r²SCAN ΔSCF on r²SCAN+rVV10 geometries gives a surface Al atom (bonded to 5 O, and to O of the adsorbate; 0.2 Å below the adsorbate-free surface's top heavy atom; one of 2 alike) beside reacted acetic acid (split into C2H3O2 (on Al) and H (on O)) on bare, unpassivated (1-102) surface of the α polymorph of Al2O3 (coverage 0.82 per nm²) (remark: other products may be lower) a core-level Al 2p3/2 binding-energy shift (relative to the substrate's own line) of 0.15 eV, an initial-state part of the Al 2p3/2 shift (relative to the substrate's own line) of -0.06 eV and a final-state (screening) part of the Al 2p3/2 shift (relative to the substrate's own line) of 0.21 eV.